* BiNaO6Ti2 in R3, wavelength: 1064: crystal optics for second-harmonic generation (r2SCAN's bands, shifted to HSE06's gap) spatial walk-off in the optimum phase-matching direction for SHG of 1064 nm light 5.3 °, birefringence Δn at 1064 nm 0.194, min. phase-matched λ2ω 372 nm